DFT results

4H-SiC (space group P63mc, no. 186), B_C–B_Si complex, 4H polytype, charge -1, spin 1/2, on the hexagonal site of Si and the quasi-cubic site of C, about Cs symmetry, nucleus: C with 1 B at 1.70 Å and 3 Si at 1.90 to 1.91 Å, 2.92 Å from the atom with the most spin, mean of 2 alike by PBEsol on HSE06 geometries => isotropic ¹³C hyperfine coupling constant 9.91 MHz, ¹³C anisotropic hyperfine parameter b (A∥ = a + 2b) 5.77 MHz, ∫(ρ↑ − ρ↓) dV over the atom's Voronoi cell 0.055 electrons